At the r²SCAN molecular dynamics level, one impact of a neutral 6.8 eV Xe atom on bare (111) face of Pt (incident at 30° from the normal, on a line that passes 1.27 Å from Pt at the top and 1.59 Å from Pt at the top, slab at 0 K) (remark: one trajectory, not a mean) shows a d_max(Xe) below the top atom of the target (negative above it) of -1.70 Å, a projectile–Pt distance of closest approach of 2.16 Å and a largest recoil energy imparted to any one platinum atom of the target of 1.93 eV.